Experimentally, MoO3 (Pnma) has a density of 4.7 g/cm³ (given as relative density). Within r2SCAN, molybdenum trioxide in Cc, #9 is found to have an a of 9.286 Å, a length of lattice vector b of 5.315 Å, a ρ of 4.359 g/cm³ and a lattice angle β of the conventional cell of 125.8 °.
In experiments on V3Pd (Pm-3n), a = 4.816 Å (Cr3Si type). A15 V3Pd in Pm-3n, #223 was studied in r2SCAN, where its a equals 4.786 Å, its ρ equals 7.853 g/cm³ and its mean distance to the closest neighbouring atom equals 2.464 Å.
NbVRu4Zn2 in P4/mmm was studied in r2SCAN, where its a equals 3.074 Å, its lattice parameter c equals 11.84 Å, its ρ equals 10.08 g/cm³, its mean distance to the closest neighbouring atom equals 2.622 Å, its shortest Nb–neighbor distance in the first coordination shell equals 2.665 Å and its maximum first-shell bond length around niobium equals 2.665 Å.
GeH3BCl5NSi in P21/m, #11 (external pressure of 1 GPa) was studied in r²SCAN+D3(BJ), where its a equals 7.288 Å, its length of lattice vector b equals 6.658 Å, its lattice parameter c equals 9.013 Å, its ρ equals 2.324 g/cm³ and its mean distance to the closest neighbouring atom equals 1.682 Å.